Calculated properties

Calculations on a surface Ru atom (bonded to H and 12 Ru; 2.1 Å below the adsorbate-free surface's top heavy atom; one of 3 alike) beside adsorbed atomic S on H-covered Ru(0001) (θ = 1 ML, fcc sites) (coverage 0.99 per nm²) with PBEsol ΔSCF on r2SCAN+rVV10 geometries yield a core-level Ru 3d5/2 binding energy (from the Fermi level, calibrated to one measured line) of 280.05 eV and a core-level Ru 3d5/2 binding-energy shift (relative to the substrate's own line) of 0.06 eV.